1. LiCaTiF₆ in Cc: hybrid DFT (HSE06) calculated min. direct gap 3.39 eV
2. Cs2ZrMo3O12 in C2/c: DFT (r2SCAN) calculated min. direct gap 4.12 eV
3. Li₂HfTiRh₂Ge₂ in P4̄m2: hybrid DFT (HSE06) calculated min. direct gap 2.11 eV, calculated band gap with SOC 1.86 eV, calculated minimum direct band gap with spin-orbit coupling 2.03 eV
4. CsAmTe4 in P4/nbm: hybrid DFT (HSE06) calculated min. direct gap 0.30 eV
5. LiBi(BO₃)₂ in R3̄: hybrid DFT (HSE06) calculated min. direct gap 3.52 eV, calculated band gap with SOC 3.22 eV, calculated minimum direct band gap with spin-orbit coupling 3.55 eV
6. RbThBS₄ in P2₁/m: hybrid DFT (HSE06) calculated min. direct gap 3.39 eV, calculated band gap with SOC 3.17 eV, calculated minimum direct band gap with spin-orbit coupling 3.38 eV
7. LiHgInF₆ in P4₂nm: DFT (r2SCAN) calculated min. direct gap 3.43 eV, calculated band gap with SOC 2.88 eV
8. CsIr(PO₄)₂ in C2/m: hybrid DFT (HSE06) calculated min. direct gap 1.55 eV
9. SrHo₂CuO₅ in Pnma: hybrid DFT (HSE06) (remark: 4f levels left out) calculated min. direct gap 3.85 eV
10. SrTiF₆ in R3̄: DFT (r2SCAN) calculated min. direct gap 5.62 eV
11. YRhO₃ in Pnma: GW (G0W0 from r²SCAN) calculated min. direct gap 2.12 eV, spectral weight of the quasiparticle peak at the VBM 0.71, Z factor at the conduction band edge 0.72, calculated band gap with SOC 2.11 eV, calculated minimum direct band gap with spin-orbit coupling 2.11 eV
12. WMoO6 in Amm2: GW (G0W0 from r²SCAN) calculated min. direct gap 3.10 eV, spectral weight of the quasiparticle peak at the VBM 0.73, Z factor at the conduction band edge 0.78, calculated band gap with SOC 2.94 eV, calculated minimum direct band gap with spin-orbit coupling 3.09 eV